Computed values

Crystal & System & Functional & Remark & Change in n-type Schottky barrier height (doped − undoped) [eV] \\
\hline
O in an interstitial site at the interface of a CoSi2(001) film with a Si0.5Ge0.5(001) substrate & 1.62×10¹⁴ per cm² & r²SCAN & an idealized interface; this method failed its lab check & 0.06 \\
Si(001)/CoSi2(001) heterointerface of the sevenfold type with Sn atoms occupying Si sites & 1.69×10¹⁴ per cm² & HSE06 & a lone dopant may differ; an idealized interface; the same calculation in r2SCAN failed its lab check & 0.00 \\
TiGe2(010)/Ge(001) interface with P substituted for Ge & 1.24×10¹⁴ per cm² & r²SCAN & the Fermi level reaches a band edge; an idealized interface; this method failed its lab check & -0.01 \\
W in place of Ti at the interface of C49-TiSi2(010) on Si(001) & 0.84×10¹⁴ per cm² & r²SCAN & an idealized interface; this method failed its lab check & -0.01 \\
TiN(001) contact on In0.5Ga0.5As(001) with Zn at the Ga or In site of the interface & 1.44×10¹⁴ per cm² & HSE06 & the Fermi level reaches a band edge; includes band bending; a coarse k-mesh; an idealized interface; the same calculation in r2SCAN failed its lab check on Si and Ge & 0.97 \\
NiSi(212)/Si(001) interface with B substituted for Si & 1.69×10¹⁴ per cm² & r²SCAN & the Fermi level reaches a band edge; an idealized interface; this method failed its lab check & 0.17 \\
substitutional Pt on the Ti site at the C54-TiSi2(311)/Si(111) interface & 1.3×10¹⁴ per cm² & r²SCAN & another sort of site lies lower; an idealized interface; this method failed its lab check & 0.03 \\
P in place of Ge at the interface of PtGe2(100) on Ge(001) & 0.78×10¹⁴ per cm² & r²SCAN & the Fermi level reaches a band edge; an idealized interface; this method failed its lab check & 0.00 \\
C54-TiSi2(111) contact on Si(001) with Al_Si at the interface & 1.12×10¹⁴ per cm² & r²SCAN & an idealized interface; this method failed its lab check & 0.03 \\
In in place of Si at the interface of Er3Si5(0001) on Si(111) & 1.3×10¹⁴ per cm² & HSE06 & a coarse k-mesh; an idealized interface; the same calculation in r2SCAN failed its lab check & 0.23 \\
Se in place of As at the interface of Pd(001) on GaAs(001) & 1.56×10¹⁴ per cm² & HSE06 & a coarse k-mesh; a lone dopant may differ; an idealized interface; the same calculation in r2SCAN failed its lab check on Si and Ge & -0.22 \\
Mo in place of Co at the interface of CoSi2(001) on Si(001), sevenfold & 1.69×10¹⁴ per cm² & HSE06 & another sort of site lies lower; a lone dopant may differ; an idealized interface; the same calculation in r2SCAN failed its lab check & -0.11 \\